Calculations on ordered AlAs0.875Sb0.125 (R3) with r²SCAN yield a hole mass (harmonic mean over directions) of 0.179 m_e and a median energy of the optical transitions of 3.914 eV.
With r²SCAN, we obtain for ScBiO4 (scandium bismuth oxide) (Cmmm) (ε_biax = -0.5% in the (010) plane) a median energy of the optical transitions of 6.731 eV, an energy relative to the unstrained cell of 1.090 meV/atom and a mean in-plane stress, positive in tension of -2.367 GPa.
Calculations on Co2WGe2 (cobalt tungsten germanide) (I4/mmm) with GGA-PBEsol yield a calculated band gap of 0.00 eV.
With GGA-PBEsol, we obtain for Sc4TaCd5 intermetallic (P4/mmm) a volume of 20.4 Å³ per atom.
Calculations on ordered Ca0.5Sr0.5S0.5Te0.5 (R3m) with HSE yield a volume of 29.8 Å³ per atom.
With WC, we obtain for Ge2Si (P63/mmc) (on the lattice of Ni2Si) a density of states within about 0.2 eV of the Fermi level of 0.365 states/eV per atom.
With SevenNet-l3i5 (machine-learned potential), we obtain for Mn2IrCo2AuAl2 (Imma) (remark: doubtful: it relaxed to a cell whose proportions differ from the given one's by over 8%) a shear modulus (Hill average) of 46.13 GPa, a Young's modulus (Hill average) of 127.5 GPa, a Poisson's ratio (Hill average) of 0.382, a longitudinal speed of sound in a polycrystal of 4.855 km/s, a transverse speed of sound in a polycrystal of 2.124 km/s and an elastic Debye temperature of 299.0 K.
Calculations on TiAu4 (I4/m) (+1% biaxial strain in the (001) plane) with optPBE-vdW (remark: doubtful: the average over energy may be far from the value at the Fermi level itself, and can even change the other way) yield a density of states within about 0.2 eV of the Fermi level of 0.738 states/eV per atom.
With vdW-DF2, we obtain for pyrochlore Lu2V2O7 (P = 8 GPa) a net magnetic moment of 0.18 μB per atom. As measured, Lu2V2O7 (pyrochlore, Fd-3m) at ambient pressure has a saturation moment per atom of 0.169 μB (4.2 K).
Calculations on ordered Rb0.5K0.5C (P-1) with r²SCAN yield a formation energy of 0.14 eV per atom.
With r²SCAN, we obtain for MnAuSe4 (manganese gold selenide) (P2/m) (ferromagnetic alignment) (remark: doubtful) a volume of 23.2 Å³ per atom.
With GGA-PBEsol, we obtain for Mg2SiTe4 (I-42m) a bulk modulus of 23 GPa.
With MACE-MPA-0 (machine-learned potential), we obtain for Sc2CoAs (scandium cobalt arsenide) (Amm2) (ε_biax = -2.4% in the (010) plane) a volume of 17.1 Å³ per atom.
Calculations on B2 CoGa (Pm-3m) (+2.4% uniaxial strain along [001]) with r²SCAN yield a density of 9.247 g/cm³, a mean distance to the nearest neighbour of 2.467 Å, a shortest distance from Co to its first shell of neighbours of 2.467 Å, a longest distance from Co to its first shell of neighbours of 2.467 Å and a mean transverse strain of -0.969 %.
With N12, we obtain for Ni2RhAl4 intermetallic (R-3m) (keeping the Ir2RhAl4 lattice) a density of states within about 0.2 eV of the Fermi level of 0.300 states/eV per atom.
With r²SCAN, we obtain for potarite (PdHg) (P4/mmm) (+1.5% shear strain between [100] and [001]) a calculated band gap of 0.00 eV.